| compound | case | method | remark | Al 2p3/2 chemical shift referenced to the substrate's own Al 2p3/2 line [eV] | initial-state component of the Al 2p3/2 binding energy shift with respect to the substrate line [eV] | final-state contribution to the Al 2p3/2 core-level shift relative to the substrate peak [eV] |
|---|---|---|---|---|---|---|
| pristine RuAl (110) facet | surface Al atom (bonded to 6 Ru and 3 Al, and to 2 C and Co of the adsorbate; 0.2 Å below the adsorbate-free surface's top heavy atom) beside intact adsorbed CoCp(CO)2, coverage 1.00 per nm² | r2SCAN ΔSCF on r2SCAN+rVV10 geometries | its lab check passed, but had no case like this | 0.68 | 0.70 | -0.02 |